First-principles data

crystal & space group & functional & remark & enthalpy of mixing ΔH_mix from the Pm-3m end members CsSnI3 and CsPbI3 [meV atom⁻¹] \\
\hline
cesium tin lead iodide (Cs4Sn3PbI12) & Im-3m, No. 229 & optB88-vdW & doubtful: the cell and its end members may not have kept one structure & 0.589 \\